Computed values

With r²SCAN+rVV10, we obtain for CHF₃ adsorbed on the clean NiSi(010) surface, indexed in the Pnma setting with b shortest (associative (non-dissociative) adsorption at 0.89 nm⁻²) (remark: the thin slab distorts; the surface is metastable, as it has a lower form) a net Bader charge of the adsorbate of -0.05 e and a work function shift upon adsorption of 0.03 eV.
With r²SCAN+rVV10, we obtain for the reaction Si2H6(g) → SiH3* + SiH3* (dissociative adsorption; the two halves go to neighbouring atoms of two dimers in one row) at whichever two nearby dimer atoms give the lowest path (bare Ge and bare Ge) on clean silicon(001)-2×1 with its top two layers of germanium (2.36 nm² supercell) (remark: not checked against measurements) a ΔE_ads before reaction (negative if bound) of -0.55 eV, a reaction energy from separated reactants to product of -1.70 eV and a reaction energy relative to the separated reactants, product at the best site found of -1.95 eV.
Calculations on dicobalt hexacarbonyl tert-butylacetylene adsorbed on bare α-Al2O3(0001) (associative (non-dissociative) adsorption at 0.73 nm⁻²) with r²SCAN+rVV10 (remark: a bond of the surface opens) yield a shortest bond from adsorbate Co to surface Al of 2.68 Å, a shortest bond from adsorbate C to surface Al of 2.16 Å, a shortest bond from adsorbate O to surface Al of 1.95 Å, a shortest bond from adsorbate C to surface O of 1.36 Å, a largest Co-C bond length change, adsorbed minus free molecule of 0.169 Å and a largest C-O bond length change, adsorbed minus free molecule of 0.102 Å.
With PBEsol on HSE06 geometries, we obtain for the N(O)-V(Ga) complex in beta-Ga₂O₃ (C2/m, monoclinic) (charge -1, spin 1/2, on the Ga site with 4 O at a mean 1.84 Å and the O site with 3 Ga at a mean 1.87 Å, about C1 symmetry, nucleus: Ga with 6 O at 1.93 to 2.05 Å, 2.9 Å from the atom with the most spin) (remark: this charge is never the stable one; the isotropic part lacks core polarization) a Fermi contact term for ⁶⁹Ga of 22.1 MHz and an anisotropic part (A∥ − a_iso)/2 of the ⁶⁹Ga hyperfine interaction of 2.66 MHz.
With ωB97M-V//ωB97X-D3(BJ), we obtain for the reaction NbO(NH₂)₃(g) + e⁻ → Nb(NH₂)₃⁻(g) + O(g) (remark: not checked against measurements; a structure keeps a stray imaginary mode; a ground state's spin is unsure) a thermochemical threshold E_th(0 K) of 7.68 eV.
With r2SCAN, we obtain for Mo(Si) in zinc blende SiC (charge state +2) an off-centre shift of molybdenum relative to the lattice site of 0.00 Å.
Calculations on Be(Si) in alpha-quartz SiO₂ (P3₂21, trigonal) (spin magnetic moments of 0 and 1 μB in charge states 0 and -1, respectively) with HSE06 (remark: the spin is unsure) yield an E(0/-) - E_VBM of 2.23 eV and an E_CBM - E(0/-) of 5.59 eV.
With CCSD(T)//ωB97X-D3(BJ), we obtain for the gas-phase dissociative electron attachment e⁻ + Ag(PF3) → Ag⁻ + PF3 (remark: not checked against measurements) a thermochemical threshold E_th(0 K) of -1.23 eV.
With PBEsol on HSE06 geometries, we obtain for the N(O)-Znᵢ complex in ZnO (charge +2, spin 1/2, about C1 symmetry, nucleus: Zn with 3 O at 1.91 to 2.00 Å and 1 N at 2.20 Å, 2.2 Å from the atom with the most spin) (remark: the isotropic part lacks core polarization) an isotropic hyperfine coupling constant of ⁶⁷Zn of -11.4 MHz and a b(⁶⁷Zn) (hyperfine convention A∥ = a + 2b) of 2.86 MHz.
Calculations on the gas-phase ion-pair formation e⁻ + SnEtCl3 → SnCl3⁻ + C2H5⁺ + e⁻ with B2GP-PLYP-D3(BJ)//ωB97X-D3(BJ) (remark: not checked against measurements) yield a thermochemical threshold E_th(0 K) of 6.72 eV.
With LC-ωPBE-D3(BJ)/SMD//B3LYP-D4, we obtain for the H₂SO₄-promoted aqueous-phase hydrolysis of the Si-O linkage in the Si(OH)F₂-OSiH₃ cluster representing SiO₂ (microsolvated by 3 additional H2O, c(preassociated etchant) = 1 mol/L, associative path) (remark: this method missed its lab check) a G_rel of the product complex (25 °C, reference: infinitely separated reactants) of 34.9 kJ mol⁻¹.
With HSE06, we obtain for Al(Hf) in o-HfO₂ (Pca2₁, orthorhombic) (charge +1, spin 1, about C1 symmetry, nucleus: Al with 6 O at 1.92 to 2.02 Å, part of the defect, 1.96 Å from the atom with the most spin) (remark: a lower, rearranged state exists; the electron may be partly the host's own; the isotropic part lacks core polarization) a ²⁷Al Fermi contact coupling A_iso of -20.5 MHz and a ²⁷Al anisotropic hyperfine constant b (A∥ = a + 2b) of -0.45 MHz.
Calculations on LiBi (P4/mmm) (r2SCAN structure) with r²SCAN + SOC yield a ballistic conductance per unit area across the (001) plane of 0.339 ×10¹⁵ S/m², a ballistic conductance per unit area across the (100) plane of 0.602 ×10¹⁵ S/m², a ballistic conductance per unit area across the (110) plane of 0.689 ×10¹⁵ S/m², a ballistic conductance per unit area across the (101) plane of 0.556 ×10¹⁵ S/m² and a ballistic conductance per unit area across the (111) plane of 0.657 ×10¹⁵ S/m².
Calculations on Ru_4 cluster on uncovered β-Si₃N₄(0001) (minimum-energy configuration found, non-reacted with the surface) with r²SCAN+rVV10 (remark: this method missed its lab check; an atom lies within the surface; the surface is metastable, as it has a lower form) yield a detachment energy of one atom to an isolated adatom of -0.45 eV.
With r²SCAN+rVV10//rev-vdW-DF2, we obtain for Ti(N(CH3)2)2Cp adsorbed on Si-terminated C54-TiSi2(111) (remark: the same calculation in rev-vdW-DF2 missed its lab check) a reaction energy to form it from solid titanium and gaseous CH₄, NH₃ and H₂ of 7.16 eV.
With r²SCAN+rVV10, we obtain for one He atom in a-BN (sp²) (remark: not checked against measurements; the glass is a bond-switching model) an E_sol (most stable site, vs. free gas, < 0 if bound, median of 5 cells) of -0.05 eV and a dissolution energy at the most favorable site including zero-point energy (referenced to the free gas, negative for binding, median across 5 cells) of -0.03 eV.